Relaxed structures from a DFT study of the reaction O-H* + O-Pd(hfac)* → (O)2Pd* + Hhfac (later ligand exchange; following O-H* + Pd(hfac)2 → O-Pd(hfac)* + Hhfac; the grafted Pd is bonded to one O and one OH of the surface) on amorphous SiO2 with 4.1 OH per nm²

They can include metastable forms, forms that only their symmetry keeps from distorting, and reference structures, such as a clean host or a free molecule. Many lattices were held, and may come from another functional. Learned potentials proposed many of the starting structures, and made any amorphous part.

A slab (10 H, 60 O, 1 Pd and 29 Si atoms), relaxed in r2SCAN+rVV10 with the first 34 atoms held:
100
Lattice="12.0481 0 0 -0.1842 12.0409 0 0 0 27.5" pbc="T T F"
H 6.495 8.504 6
H 1.397 2.37 6.221
H 5.891 4.253 6.189
H 11.44 11.547 6.235
O 0.269 11.591 6.618
O 0.771 2.226 6.933
O 8.161 3.645 7.092
H 10.633 4.226 7.212
Si 6.606 3.958 7.436
Si 6.571 8.685 7.449
Si 0.771 0.764 7.654
O 7.192 10.182 7.743
H 2.94 4.14 7.884
Si 9.444 3.98 8.027
O 5.941 2.668 8.148
O 7.549 7.546 8.092
O 5.076 8.57 8.086
O 2.237 0.405 8.21
O 6.488 5.182 8.481
O 9.145 0.083 8.704
O 11.695 0.874 8.784
O 9.067 5.368 8.81
O 3.884 10.753 8.875
O 9.703 2.679 8.951
Si 7.654 6.183 8.968
Si 7.948 10.878 9
Si 3.326 0.06 9.347
Si 10.2 1.178 9.301
Si 4.285 9.267 9.312
O 8.806 9.659 9.647
O 2.968 8.441 9.835
O 6.863 11.426 10.101
O 5.329 9.28 10.562
O 2.308 11.819 10.685
Si 3.009 4.286 9.332
O 2.984 5.882 9.493
O 4.472 1.167 9.664
Si 5.371 2.52 9.675
O 4.383 3.752 9.987
O 1.808 3.553 10.144
O 7.261 6.498 10.493
Si 2.85 7.027 10.591
O 6.526 2.653 10.82
O 10.397 1.108 10.897
Si 9.188 9.477 11.217
O 1.419 6.796 11.333
O 10.692 9.951 11.491
O 11.741 3.304 11.584
O 4.129 7.052 11.601
Si 1.31 3.286 11.665
O 8.995 7.964 11.722
Si 7.118 11.518 11.715
O 9.063 3.181 11.777
O 8.027 0.88 11.921
Si 10.47 2.364 11.927
Si 7.638 7.105 11.927
Si 4.972 8.417 11.928
Si 7.627 2.434 12.004
Si 2.006 0.26 12.14
O 8.176 10.368 12.113
O 1.933 1.888 12.231
O 0.347 11.717 12.341
O 6.409 7.993 12.527
O 1.773 4.534 12.632
Si 1.232 6.064 12.773
Si 11.48 10.487 12.789
O 5.913 11.449 12.802
O 4.018 9.283 12.898
O 7.927 5.932 12.962
O 0.283 9.212 13.315
O 2.741 11.608 13.281
O 10.798 1.756 13.386
O 11.776 6.003 13.406
O 7.133 2.673 13.527
O 2.003 7.094 13.784
O 10.486 11.109 13.923
Si 3.379 10.294 13.992
Si 10.345 0.602 14.411
O 9.242 4.297 14.381
Si 1.192 8.39 14.378
Si 8.495 5.726 14.453
H 7.937 10.356 14.544
Si 5.964 11.376 14.469
O 8.755 0.726 14.582
O 9.665 6.857 14.792
Si 7.561 1.822 14.881
Si 11.216 6.462 14.871
O 2.287 9.462 14.895
O 7.064 10.285 14.944
O 4.537 10.805 14.975
O 6.304 0.809 15.123
O 0.119 7.685 15.412
O 7.332 5.842 15.57
H 6.935 6.705 15.719
O 11.164 0.916 15.786
O 11.288 5.189 15.978
O 7.966 2.695 16.169
Pd 9.621 3.727 16.157
H 0.115 4.842 16.184
H 11.187 0.22 16.447

A slab (10 H, 60 O, 1 Pd and 29 Si atoms), relaxed in r2SCAN+rVV10 with the first 34 atoms held:
100
Lattice="12.0481 0 0 -0.1842 12.0409 0 0 0 27.5" pbc="T T F"
H 6.495 8.504 6
H 1.397 2.37 6.221
H 5.891 4.253 6.189
H 11.44 11.547 6.236
O 0.269 11.59 6.618
O 0.771 2.226 6.933
O 8.161 3.645 7.092
H 10.634 4.226 7.212
Si 6.606 3.958 7.436
Si 6.571 8.685 7.449
Si 0.771 0.764 7.654
O 7.192 10.182 7.744
H 2.94 4.14 7.884
Si 9.444 3.98 8.027
O 5.941 2.668 8.148
O 7.549 7.546 8.092
O 5.076 8.57 8.086
O 2.237 0.405 8.21
O 6.488 5.182 8.481
O 9.145 0.083 8.704
O 11.695 0.874 8.784
O 9.067 5.368 8.81
O 3.884 10.753 8.875
O 9.703 2.679 8.951
Si 7.654 6.183 8.968
Si 7.948 10.878 9
Si 3.326 0.06 9.346
Si 10.2 1.178 9.301
Si 4.285 9.267 9.312
O 8.806 9.659 9.647
O 2.968 8.441 9.835
O 6.863 11.426 10.101
O 5.329 9.28 10.562
O 2.308 11.819 10.685
Si 3.01 4.297 9.318
O 3.021 5.894 9.434
O 4.47 1.168 9.665
Si 5.357 2.527 9.665
O 4.37 3.753 9.986
O 1.803 3.581 10.133
O 7.327 6.416 10.536
Si 2.86 7.014 10.553
O 6.513 2.691 10.799
O 10.373 1.118 10.898
O 1.404 6.767 11.232
Si 9.147 9.487 11.246
O 11.727 3.319 11.525
Si 1.297 3.3 11.646
O 4.127 7.026 11.575
O 10.599 10.046 11.641
O 8.982 7.967 11.73
Si 7.084 11.532 11.708
O 9.036 3.224 11.77
O 7.983 0.906 11.884
Si 10.445 2.41 11.873
Si 4.967 8.392 11.912
Si 7.6 2.462 11.978
Si 7.657 7.054 11.983
Si 1.995 0.264 12.136
O 8.113 10.369 12.126
O 1.92 1.9 12.214
O 0.326 11.749 12.34
O 6.403 7.973 12.494
O 1.714 4.552 12.625
Si 1.182 6.095 12.69
O 5.857 11.455 12.767
O 3.994 9.261 12.864
Si 11.444 10.58 12.907
O 7.941 6 13.161
O 11.703 6.101 13.254
O 2.713 11.585 13.277
O 10.739 1.861 13.362
O 0.192 9.276 13.436
O 7.103 2.71 13.499
O 1.962 7.135 13.673
Si 3.345 10.251 13.968
O 10.602 11.317 14.123
O 8.617 0.661 14.433
Si 10.213 0.777 14.415
Si 1.163 8.376 14.383
Si 5.896 11.347 14.426
H 7.933 10.511 14.629
O 9.7 7.076 14.733
Si 7.442 1.783 14.818
Si 8.209 6.349 14.76
Si 11.17 6.491 14.752
O 2.278 9.425 14.89
O 7.036 10.283 14.899
O 4.508 10.734 14.955
O 6.182 0.79 15.056
H 7.061 8.305 15.085
O 7.118 7.375 15.344
O 0.164 7.576 15.408
O 11.14 5.063 15.635
O 8.25 5.089 15.729
O 10.662 1.562 15.828
Pd 9.496 3.62 15.777
H -0.056 4.668 15.853
O 7.916 2.535 16.134
H 10.326 1.18 16.649

A slab (10 H, 60 O, 1 Pd and 29 Si atoms), relaxed in r2SCAN+rVV10 with the first 34 atoms held:
100
Lattice="12.0481 0 0 -0.1842 12.0409 0 0 0 27.5" pbc="T T F"
H 6.495 8.504 6
H 1.397 2.37 6.221
H 5.891 4.253 6.189
H 11.44 11.547 6.236
O 0.269 11.59 6.618
O 0.771 2.226 6.933
O 8.161 3.645 7.092
H 10.634 4.226 7.212
Si 6.606 3.958 7.436
Si 6.571 8.685 7.449
Si 0.771 0.764 7.654
O 7.192 10.182 7.744
H 2.94 4.14 7.884
Si 9.444 3.98 8.027
O 5.941 2.668 8.148
O 7.549 7.546 8.092
O 5.076 8.57 8.086
O 2.237 0.405 8.21
O 6.488 5.182 8.481
O 9.145 0.083 8.704
O 11.695 0.874 8.784
O 9.067 5.368 8.81
O 3.884 10.753 8.875
O 9.703 2.679 8.951
Si 7.654 6.183 8.968
Si 7.948 10.878 9
Si 3.326 0.06 9.346
Si 10.2 1.178 9.301
Si 4.285 9.267 9.312
O 8.806 9.659 9.647
O 2.968 8.441 9.835
O 6.863 11.426 10.101
O 5.329 9.28 10.562
O 2.308 11.819 10.685
Si 3.016 4.302 9.33
O 3.025 5.897 9.464
O 4.471 1.162 9.659
Si 5.358 2.514 9.659
O 4.381 3.745 9.993
O 1.803 3.609 10.155
O 7.314 6.453 10.521
Si 2.854 7.024 10.579
O 6.543 2.616 10.77
O 10.352 1.103 10.902
Si 9.176 9.475 11.222
O 1.41 6.795 11.28
O 11.73 3.293 11.547
O 10.648 10.037 11.496
O 4.131 7.037 11.593
Si 1.299 3.329 11.672
O 9.007 7.964 11.744
Si 7.091 11.501 11.707
O 9.043 3.183 11.762
Si 10.459 2.374 11.914
Si 4.981 8.396 11.924
O 7.977 0.863 12.035
Si 7.613 2.435 11.967
Si 7.676 7.057 11.97
Si 1.998 0.299 12.131
O 8.13 10.338 12.115
O 1.962 1.935 12.213
O 0.306 11.84 12.342
O 6.414 7.939 12.525
O 1.692 4.589 12.651
Si 1.159 6.135 12.747
O 5.84 11.382 12.727
Si 11.415 10.62 12.792
O 4.013 9.266 12.882
O 8.006 5.901 13.034
O 11.688 6.174 13.32
O 0.262 9.377 13.302
O 2.736 11.621 13.255
O 10.745 1.833 13.398
O 7.057 2.777 13.453
O 1.932 7.192 13.731
O 10.357 11.246 13.879
Si 3.365 10.293 13.959
H 7.836 10.188 14.243
Si 1.139 8.494 14.345
Si 5.929 11.345 14.384
Si 10.294 0.722 14.468
Si 8.556 5.707 14.55
O 9.322 4.272 14.709
O 8.739 1.033 14.805
Si 7.367 1.901 14.808
Si 11.272 6.542 14.884
O 9.679 6.849 14.852
O 2.275 9.509 14.879
O 7.148 10.415 14.879
O 4.537 10.765 14.948
O 6.183 0.816 14.956
H 8.928 3.739 15.425
O 0.055 7.865 15.375
O 7.351 5.844 15.64
H 11.264 4.519 15.718
O 11.217 0.964 15.776
O 11.716 5.354 15.887
O 7.414 2.91 16.086
Pd 6.202 4.409 16.088
H 11.156 0.348 16.508
